[DD-PBE0 on HSE06 geometries] alpha-quartz SiO2, Tc substituting for Si, charge +2, spin 1/2, about C2 symmetry, nucleus: Tc with 4 O at 1.74 to 1.75 Å, part of the defect and with the most spin: net spin on the atom (in its Voronoi cell) = 0.687 electrons
[r²SCAN on HSE06 geometries] diamond (C), O substitutional, charge +1, spin 1/2, about C3v symmetry, nucleus: C with 4 C at 1.53 to 1.55 Å, 2.32 Å from the atom with the most spin, mean of 3 alike: net spin on the atom (in its Voronoi cell) = 0.039 electrons
[PBEsol on HSE06 geometries] diamond cubic Si (Fd-3m), pair made of C in an interstitial position and a Sn substitutional, charge -1, spin 1/2, about Cs symmetry, nucleus: Si with 1 C at 1.79 Å and 3 Si at 2.32 to 2.41 Å, 3.1 Å from the atom with the most spin (remark: probably depends on the cell's size): net spin on the atom (in its Voronoi cell) = 0.011 electrons
[PBEsol on HSE06 geometries] 4H-SiC, pair made of N in an interstitial position and interstitial C, 4H polytype, charge 0, spin 1/2, about C1 symmetry, nucleus: Si with 4 C at 1.84 to 1.89 Å, 2.75 Å from the atom with the most spin (remark: this charge is never the stable one): net spin on the atom (in its Voronoi cell) = 0.041 electrons
[PBEsol on HSE06 geometries] β-Si3N4, As substituting for Si, charge 0, spin 1/2, about Cs symmetry, nucleus: Si with 4 N at 1.72 to 1.74 Å, 5.87 Å from the atom with the most spin, mean of 2 alike (remark: this charge is never the stable one): net spin on the atom (in its Voronoi cell) = 0.005 electrons
[DFT-HSE06] m-HfO2, pair made of N substituting for O and C substituting for O, charge +2, spin 1/2, on the O site with 3 Hf at a mean 2.08 Å and the O site with 3 Hf at a mean 2.08 Å, about C1 symmetry, nucleus: Hf with 6 O at 2.03 to 2.25 Å and 1 C at 2.38 Å, 2.38 Å from the atom with the most spin: net spin on the atom (in its Voronoi cell) = 0.047 electrons, net s spin on the atom (in its PAW sphere) = 0.001 electrons, net p spin on the atom (in its PAW sphere) = 0.003 electrons, net d spin on the atom (in its PAW sphere) = 0.040 electrons
[r²SCAN on HSE06 geometries] sinoite (Si2N2O), pair made of an O vacancy and Al substituting for Si, charge 0, spin 1/2, about C1 symmetry, nucleus: Si with 1 O at 1.62 Å and 3 N at 1.72 to 1.74 Å, 3.02 Å from the atom with the most spin (remark: this charge is never the stable one): net spin on the atom (in its Voronoi cell) = 0.007 electrons
[DFT-HSE06] HfSiO4 (I41/amd), vacancy of O next to a vacancy of Si, charge -3, spin 1/2, about Cs symmetry, nucleus: Si with 4 O at 1.62 Å, 3.64 Å from the atom with the most spin: net spin on the atom (in its Voronoi cell) = 0.004 electrons, net s spin on the atom (in its PAW sphere) = 0.002 electrons, net p spin on the atom (in its PAW sphere) = 0.002 electrons
[DD-PBE0 on HSE06 geometries] anatase TiO2, Fe substituting for Ti, charge +2, spin 2, about Cs symmetry, nucleus: Fe with 6 O at 1.78 to 1.90 Å, part of the defect and with the most spin (remark: a lower, rearranged state exists): net spin on the atom (in its Voronoi cell) = 2.512 electrons
[PBEsol on HSE06 geometries] tetragonal rutile SnO2, Mg substituting for Sn, charge +1, spin 3/2, about Cs symmetry, nucleus: Sn with 6 O at 2.00 to 2.18 Å, 2.18 Å from the atom with the most spin, mean of 2 alike (remark: a lower, rearranged state exists; the ground state is unsure; not a gapped ground state in this method): net spin on the atom (in its Voronoi cell) = -0.007 electrons
[DFT-HSE06] A-type La2O3, pair made of interstitial O and H in an interstitial position, charge 0, spin 1/2, about Cs symmetry, nucleus: La with 7 O at 2.30 to 3.00 Å and 1 H at 2.70 Å, 2.54 Å from the atom with the most spin, mean of 2 alike (remark: this charge is never the stable one): net spin on the atom (in its Voronoi cell) = -0.009 electrons, net p spin on the atom (in its PAW sphere) = -0.001 electrons, net d spin on the atom (in its PAW sphere) = -0.005 electrons, net f spin on the atom (in its PAW sphere) = -0.001 electrons
[r²SCAN on HSE06 geometries] zinc blende Si0.5Ge0.5, pair made of a Si vacancy and B substituting for Ge, an ordered alloy, charge -1, spin 1, about C3v symmetry, nucleus: Si with 4 Ge at 2.40 to 2.42 Å, 2.42 Å from the atom with the most spin, mean of 3 alike (remark: the ground state is unsure): net spin on the atom (in its Voronoi cell) = 0.027 electrons
[PBEsol on HSE06 geometries] bixbyite In2O3 (Ia-3), Sc substituting for In, charge +1, spin 1/2, on the In site with 6 O at a mean 2.19 Å, about C1 symmetry, nucleus: Sc with 6 O at 2.06 to 2.21 Å, part of the defect, 2.19 Å from the atom with the most spin: net spin on the atom (in its Voronoi cell) = -0.009 electrons
[r²SCAN on HSE06 geometries] zinc blende GaAs (F-43m), Ga-on-As antisite defect, charge +1, spin 3/2, about Td symmetry, nucleus: Ga with 4 As at 2.45 to 2.47 Å, 6.21 Å from the atom with the most spin, mean of 12 alike (remark: the ground state is unsure): net spin on the atom (in its Voronoi cell) = 0.020 electrons